According to r2SCAN+rVV10, the removal of one surface atom as SiF4(g) on structurally rearranged amorphous SiO2 carrying free OH groups after adsorbing 5.5 HF molecules per square nanometer (1.45 nm² surface cell) (remark: not checked against measurements; a rebuilt layer, which a real surface needn't reach; an upper bound; one patch of a glass that a learned potential made) has a removal energy (at the easiest site found, with any ligands taken from the surface) of 0.97 eV.

At the RPBE//r2SCAN+rVV10 level, the removal of one surface atom as SiCl(g) on Si0.5Ge0.5(100) with 19.6 O atoms per nm² adsorbed onto its 2×1 phase of doubly Cl-occupied dimers (one Cl on each atom) (1.23 nm² surface cell) (remark: not checked against measurements; a rebuilt layer, which a real surface needn't reach; an upper bound; one random arrangement of the alloy) shows a removal energy (at the easiest site found, with any ligands taken from the surface) of 11.28 eV.

According to RPBE//r2SCAN+rVV10, the removal of one surface atom as SiH3(g) on Si(111) slab with H surface coverage of 11.7 atoms per square nanometre, built from the bare (2×2) surface with adatoms and rest atoms (1.53 nm² surface cell) (remark: not checked against measurements; a rebuilt layer, which a real surface needn't reach; an upper bound) has a removal energy (at the easiest site found, with any ligands taken from the surface) of 2.61 eV.

At the rev-vdW-DF2//r2SCAN+rVV10 level, the removal of one surface atom as AlBr(g) on Al(111) surface carrying 14.5 adsorbed bromine atoms per nm², with no termination before adsorption (0.83 nm² surface cell) (remark: not checked against measurements; a rebuilt layer, which a real surface needn't reach; an upper bound) shows a removal energy (at the easiest site found, with any ligands taken from the surface) of 1.43 eV.

At the RPBE//r2SCAN+rVV10 level, the removal of one surface atom as W(g) on W(110) surface carrying 3.5 adsorbed hydrogen atoms per nm², with no termination before adsorption (0.85 nm² surface cell) (remark: not checked against measurements; an upper bound) shows a removal energy (at the easiest site found, with any ligands taken from the surface) of 9.36 eV.

At the rev-vdW-DF2//r2SCAN+rVV10 level, the removal of one surface atom as H2O(g) on 5.5 HF per nm² adsorbed on hydroxylated wurtzite ZnO(0001) with 5.6 bridging OH per nm² (1.08 nm² surface cell) (remark: not checked against measurements; a rebuilt layer, which a real surface needn't reach; an upper bound; the polar slab has an unscreened field) shows a removal energy (at the easiest site found, with any ligands taken from the surface) of 1.34 eV.

According to r2SCAN+rVV10, the removal of one surface atom as ZnBr2(g) on initially bare amorphous InGaZnO4, after replacing 6.0 O per nm² by 2 Br each (1.16 nm² cell) (remark: not checked against measurements; a rebuilt layer, which a real surface needn't reach; an upper bound; one patch of a glass that a learned potential made) has a removal energy (at the easiest site found, with any ligands taken from the surface) of 2.92 eV.

At the rev-vdW-DF2//r2SCAN+rVV10 level, the removal of one surface atom as SiF4(g) on rearranged form of amorphous Si3N4 with F and NH, after replacing 1.7 N per nm² by 3 F each (1.16 nm² surface cell) (remark: not checked against measurements; a rebuilt layer, which a real surface needn't reach; an upper bound; one patch of a glass that a learned potential made) shows a removal energy (at the easiest site found, with any ligands taken from the surface) of 4.66 eV.

According to rev-vdW-DF2//r2SCAN+rVV10, the removal of one surface atom as Cu(g) on Cu(100) surface carrying 3.9 adsorbed iodine atoms per nm², with no termination before adsorption (1.01 nm² surface cell) (remark: not checked against measurements; an upper bound) has a removal energy (at the easiest site found, with any ligands taken from the surface) of 4.02 eV.

At the RPBE//r2SCAN+rVV10 level, the removal of one surface atom as Ni(g) on N adsorbed on clean NiAl(110), coverage 8.7 nm⁻² (0.92 nm² surface cell) (remark: not checked against measurements; a rebuilt layer, which a real surface needn't reach; an upper bound; r2SCAN+rVV10's magnetism here may be an artefact; this coverage is unstable against its neighbours, or a lower structure was missed) shows a removal energy (at the easiest site found, with any ligands taken from the surface) of 4.09 eV.

At the HSE06//r2SCAN+rVV10 level, the removal of one surface atom as TiCl4(g) on TiO2(110) (rutile, initially clean) + 5.2 HCl(ads) per nm² (1.15 nm² surface cell) (remark: not checked against measurements; a rebuilt layer, which a real surface needn't reach; an upper bound; sensitive to the slab's thickness) shows a removal energy (at the easiest site found, with any ligands taken from the surface) of 2.51 eV.

According to HSE06//r2SCAN+rVV10, the removal of one surface atom as H2O(g) on initially bare monoclinic HfO2(-111), after adsorbing 5.3 HF per nm² (1.31 nm² cell) (remark: not checked against measurements; a rebuilt layer, which a real surface needn't reach; an upper bound) has a removal energy (at the easiest site found, with any ligands taken from the surface) of 1.10 eV.

According to r2SCAN+rVV10, the removal of one surface atom as H2O(g) on HF/hydroxylated m-ZrO2(-111), θ(HF) = 1.5 nm⁻², bridging OH before adsorption 4.5 nm⁻² (1.33 nm² surface cell) (remark: not checked against measurements; a rebuilt layer, which a real surface needn't reach; an upper bound) has a removal energy (at the easiest site found, with any ligands taken from the surface) of 1.23 eV.

At the r2SCAN+rVV10 level, the removal of one surface atom as RuCl4(g) on Ru(0001) surface carrying 5.3 adsorbed chlorine atoms per nm², with no termination before adsorption (0.76 nm² surface cell) (remark: not checked against measurements; an upper bound) shows a removal energy (at the easiest site found, with any ligands taken from the surface) of 11.10 eV.

According to rev-vdW-DF2//r2SCAN+rVV10, the removal of one surface atom as InF3(g) on hydroxylated bixbyite In2O3(111), with 3.4 bridging OH per nm², after adsorbing 3.4 HF per nm² (1.78 nm² cell) (remark: not checked against measurements; a rebuilt layer, which a real surface needn't reach; an upper bound) has a removal energy (at the easiest site found, with any ligands taken from the surface) of 5.11 eV.

According to RPBE//r2SCAN+rVV10, the removal of one surface atom as GeBr4(g) on initially bare Ge(100), with buckled dimers (p(2×2)), after adsorbing 9.4 Br per nm² (1.28 nm² cell) (remark: not checked against measurements; a rebuilt layer, which a real surface needn't reach; an upper bound) has a removal energy (at the easiest site found, with any ligands taken from the surface) of -1.27 eV.

According to rev-vdW-DF2//r2SCAN+rVV10, the removal of one surface atom as TiH(g) on H adsorbed on clean TiN(100), coverage 8.4 nm⁻² (0.71 nm² surface cell) (remark: not checked against measurements; a rebuilt layer, which a real surface needn't reach; an upper bound) has a removal energy (at the easiest site found, with any ligands taken from the surface) of 7.88 eV.

According to RPBE//r2SCAN+rVV10, the removal of one surface atom as PtCl2(g) on initially bare Pt(111), after adsorbing 3.7 Cl per nm² (0.80 nm² cell) (remark: not checked against measurements; an upper bound) has a removal energy (at the easiest site found, with any ligands taken from the surface) of 2.99 eV.

At the HSE06//r2SCAN+rVV10 level, the removal of one surface atom as PCl3(g) on Cl adsorbed on clean InP(110), coverage 8.2 nm⁻² (1.47 nm² surface cell) (remark: not checked against measurements; a rebuilt layer, which a real surface needn't reach; an upper bound) shows a removal energy (at the easiest site found, with any ligands taken from the surface) of 1.62 eV.

At the HSE06//r2SCAN+rVV10 level, the removal of one surface atom as H2O(g) on initially bare MgO(100), after adsorbing 8.5 HCl per nm² (1.41 nm² cell) (remark: not checked against measurements; a rebuilt layer, which a real surface needn't reach; an upper bound) shows a removal energy (at the easiest site found, with any ligands taken from the surface) of 1.92 eV.